First-principles data

We ran DFT (PBEsol) on cubic perovskite PbSnO3 in Pm-3m and found that its VRH shear modulus G is 84.36 GPa, its VRH Young's modulus is 213.5 GPa, its C11 is 285.0 GPa, its C12 is 85.07 GPa and its C44 is 75.32 GPa. When wurtzite CdS in P63mc (-0.8% biaxial strain in the (0001) plane) is calculated with Stillinger-Weber (force field), the ΔE vs. the undeformed cell is 1.389 meV per atom and the mean biaxial stress (tension positive) is -1.137 GPa. We ran HSE06 hybrid DFT on SnMo3Se2Te6 in Imm2 and found that its calculated energy gap is 0.00 eV. When YScInN3 in C2/m, No. 12 (+1.5% shear strain between [010] and [001]) is calculated with r2SCAN meta-GGA, the average nearest-neighbor distance is 2.287 angstrom, the shortest Sc nearest-neighbour distance is 2.249 angstrom and the longest Sc bond length in the first coordination shell is 2.377 angstrom.